DFT results

According to PBE+D3, Cd4HgS5 (space group P3m1) (ordered, space group P3m1, 20% unlike pairs) has a computed Eg^dir of 0.595 eV.
At the PET-OMAD-S (machine-learned potential) level, HgZn2SeTe2 (space group P3m1) shows a stiffness matrix element C44 of 16.53 GPa, a Poisson's ratio (Voigt–Reuss–Hill average) of 0.326, an aggregate compressional wave velocity VP of 3.377 km/s, an aggregate shear-wave velocity VS of 1.717 km/s and a θD^el of 188.2 K.
According to PBE, HfSiC2 (space group P3m1) has a volume of 13.3 Å3/atom.
At the HSE06@PBE level, Ge5Si3 (space group P3m1) shows a computed Eg^dir of 0.948 eV.
According to PBE+D3(BJ), AlGaN2 (space group P4/mmm) has a static relative permittivity of 30.2.
At the PET-OMat-S (machine-learned potential) level, Zr3NiSi4 (space group Pm) shows an E_f of -0.63 eV per atom.
At the rigid-ion Morse (force field) level, Sr3SnTi2O9 (space group Cmmm) (+2.4% (001) biaxial strain) shows an E_strained − E_unstrained of 11.96 meV atom⁻¹ and a mean in-plane stress σ∥ (positive = tensile) of 6.098 GPa.
According to HSE06@PBE, KLaC2O6 (space group Cm) (-1.5% (001) biaxial strain) (remark: doubtful) has a computed Eg^dir of 7.699 eV.
According to MACE-MPA-0 (machine-learned potential), Ba8Pb2AsP (space group Amm2) (remark: without LO-TO splitting) has an ω_max(Γ) of 131 cm^-1.
At the GFN1-xTB (tight binding) level, GaAl2As3 (space group P3m1) (+1.5% (0001) biaxial strain) shows a volume of 22.9 Å3/atom.
At the PBE level, an isolated sheet of NiO8Cl2 shows an ionization energy of 7.78 eV.
At the PET-OMAD-S (machine-learned potential) level, RuNi (space group P4/mmm) (+4.5% shear strain between [001] and [100]) shows an E_strained − E_unstrained of 13.32 meV atom⁻¹ and a shearing stress of 7.952 GPa.
At the HSE06@PBE level, InGaS2 (space group P-6m2) (ε = +3% along [0001], all other strain components zero) shows a computed Eg^dir of 1.982 eV.
At the PET-OMat-S (machine-learned potential) level, PtIrSi (space group F-43m) shows a bulk elastic modulus of 224 GPa.
At the PBEsol level, PbIn (space group R-3m) shows a basal-plane ρλ of 8.725 10⁻¹⁶ Ω m² and a ρλ along the c-axis of 9.536 10⁻¹⁶ Ω m².
According to MACE-MPA-0 (machine-learned potential), Hf4TiCN4 (space group R3m) (-4.5% (0001) biaxial strain) has a volume of 10.8 Å3/atom.
According to LDA+SOC, Ga4C (space group P-43m) (under an applied pressure of 8 GPa) has an electronic density of states near the Fermi level (within about 0.2 eV) of 0.302 states/eV per atom.
At the r2SCAN level, an isolated sheet of PtZrTiS6 shows an a of 6.051 angstrom, a mean nearest-neighbour (NN) spacing of 2.435 angstrom, a vertical distance between the top and bottom atoms of 2.848 angstrom, a shortest S nearest-neighbour distance of 2.417 angstrom and a maximum distance from S to its first-shell neighbors of 2.561 angstrom.
According to LDA, CoPt2Ni2Si4 (space group P3m1) has a volume of 13.4 Å3/atom.
At the PET-OMAD-S (machine-learned potential) level, Ge3Sn (space group P-4m2) shows an E_f of 0.04 eV per atom.
According to GW (G0W0@PBEsol), Cs2TiCl6 (space group Fm-3m) (at 3 GPa) has a computed Eg^dir of 4.622 eV.
At the PET-OMAD-S (machine-learned potential) level, ScYGaN3 (space group P3m1) shows an E_f of -1.31 eV per atom.
At the PBE+D3(BJ) level, NbMoS4 (space group P2/m) shows an electronic density of states near the Fermi level (within about 0.2 eV) of 0.509 states/eV per atom.
According to PBE, Co3Ga3Al4 (space group Im-3m) has a largest on-site spin moment of 0.000 μ_B.
According to PBEsol, ScIn3O6 (space group R3) has a volume of 12.5 Å3/atom.
At the PBE+D3(BJ) level, WMoS2Se2 (space group P-6m2) (+3% (0001) biaxial strain) shows an E_strained − E_unstrained of 24.83 meV atom⁻¹ and a mean in-plane stress σ∥ (positive = tensile) of 6.948 GPa.
At the SevenNet-0 (machine-learned potential) level, TaAgCo2 (space group P4/mmm) shows an E_f of 0.18 eV per atom.
At the PET-OMAD-S (machine-learned potential) level, Mg2GaVP4 (space group I-4) (+2% biaxial strain in the (100) plane, other dimensions held) shows a wavenumber of the lowest-lying optical phonon at the Brillouin zone centre (negative if imaginary) of 96.03 cm^-1.
According to PBE, FeCoSn2 (space group P6/mmm) (+2.4% (0001) biaxial strain) has a volume of 18.2 Å3/atom.
According to LDA, Al2Cu (space group P-3m1) (ε_biax = +2% in the (0001) plane, all other strains zero) (remark: doubtful) has an E_strained − E_unstrained of 7.836 meV atom⁻¹.
According to PBE, Au2In3Bi (space group R3m) has an electronic density of states near the Fermi level (within about 0.2 eV) of 0.389 states/eV per atom.
According to LDA (VWN), Zr2Pt3Se10 (space group P-3m1) has an electronic density of states near the Fermi level (within about 0.4 eV) of 0.214 states/eV per atom.